Calculated properties

r2SCAN+U gives Ag₂FeScO₄ in P-3m1, #164 a stiffness coefficient c11 of 217 GPa, a stiffness coefficient c12 of 76.8 GPa, a stiffness coefficient c13 of 88.0 GPa, a stiffness coefficient c33 of 376 GPa, a stiffness coefficient c44 of 11.2 GPa and a stiffness coefficient c14 of 0.5 GPa.
r2SCAN gives LaYRh in P21/c a compression modulus of 55 GPa.
r2SCAN gives Ni₃Zn₂Ga₂ in R-3m, #166 a 3d-projected local density of states at the Fermi level per eV per nickel atom of 0.32, a 3d-projected local density of states at the Fermi level per eV per zinc atom of 0.010, a 4s-projected local density of states at the Fermi level per eV per gallium atom of 0.034 and a 4p-projected local density of states at the Fermi level per eV per gallium atom of 0.26.
r2SCAN+rVV10 predicts that C12H2AgBr2N4 in P-1 has an energy spacing of the two uppermost valence bands of 0.46 eV.